Simulation summary

fluorine–ruthenium neutral-atom pair in isolation, lowest electronic state found, relative to the separate atoms; scalar-relativistic ωB97M-V (remark: not checked against measurements); interatomic potential at 0.2 Å: 7509.6 eV; interatomic potential at 0.25 Å: 4666.1 eV; interatomic potential at 0.3 Å: 3035.3 eV; interatomic potential at 0.35 Å: 2066.7 eV; interatomic potential at 0.4 Å: 1466.2 eV; interatomic potential at 0.45 Å: 1071.5 eV
an isolated pair of neutral Zn and In atoms, lowest electronic state found, relative to the separate atoms; scalar-relativistic PBE0 (remark: not checked against measurements); interatomic potential at 0.7 Å: 679.3 eV; interatomic potential at 0.8 Å: 418.6 eV; interatomic potential at 0.9 Å: 265.6 eV; interatomic potential at 1 Å: 168.9 eV; interatomic potential at 1.1 Å: 105.8 eV; interatomic potential at 1.2 Å: 67.04 eV